Calculated properties

crystal	symmetry	system	method	remark	energy of substitution [eV]
NaHgPO$_{4}$	Cmcm, orthorhombic	point defect Ge$_{P}$, 1 out of 4	DFT-PBEsol	-	5.12
PtCu6	R-3m	Ag substituting for Pt, 1 in 4	SG4	doubtful: it includes the strain energy of another functional's geometry	0.81
Ba$_{2}$CaMoO$_{6}$	C2/m, monoclinic	point defect S$_{O}$ (4-fold site), 1 out of 18	DFT-HSE06	doubtful: it includes the strain energy of another functional's geometry	2.92
DyTl$_{3}$	Pm-3m, cubic	point defect Cd$_{Tl}$, 1 out of 24	DFT-PBEsol	doubtful	0.29
PtTe	R-3m, rhombohedral	point defect Cl$_{Te}$, 1 out of 14	PET-MAD-S 1.6 (machine-learned potential)	doubtful: it includes the strain energy of another functional's geometry	0.31
Bi$_{3}$InSe$_{6}$	Cm, monoclinic	point defect Si$_{Bi}$ (site 2 of 3), 1 out of 9	HSE06+D3(BJ)	doubtful: it includes the strain energy of another functional's geometry	0.98
MgBi4O8	P1	As substituting for Bi (site 3 of 4), 1 in 8	DFT-r2SCAN	-	-2.55
orthorhombic calcium titanium oxide	-	point defect Sr$_{Ca}$, 1 out of 8	DFT-HSE06	-	0.24